DFT results

Formula; Space group; Case; Method; Remark; Formation energy [eV/atom]
GaInSSe; R3m; isolated sheet, layer number N = 1; optB86b-vdW; doubtful: it includes the strain energy of another functional's geometry; -0.5
Sn₂Ge₇Si₃; P3m1; -; SevenNet-l3i5 (machine-learned potential); -; 0.1